## monoclinic Ta2Ti3NbW8Cr2 in Pm, no. 6
r2SCAN results
average distance between Nb and its 14 nearest neighbours: 2.944 Å
average distance between Ti and its 14 nearest neighbours: 2.933 Å